NaBaP3O9 (#2); HSE06; computed E_gap 7.47 eV
α-selenium(IV) oxide; HSE06; computed E_gap 5.07 eV
CrP4 (C2/c); r²SCAN; computed E_gap 0.15 eV
Sn2Te5 (#160); rev-vdW-DF2; computed E_gap 0.00 eV